DFT results

LuFe$_{4}$B in #191 / DFT (r2SCAN) / L* (CIELAB colour) 80 / CIELAB a* (+ red, − green) 1 / b* coordinate in CIELAB colour space 4 / C* value in CIELAB color space 4
K$_{2}$MgSnS$_{4}$ in #82 / r2SCAN+rVV10 / m$_{e}$* (DOS) 0.45 m₀ / N$_{c}$ at room temperature 7.5e+18 per cm³ / energy difference between the first and second conduction bands 1.74 eV / m$_{h}$ 1.2 m₀ / m$_{dh}$* 1.2 m₀ / N$_{v}$ at room temperature 3.4e+19 per cm³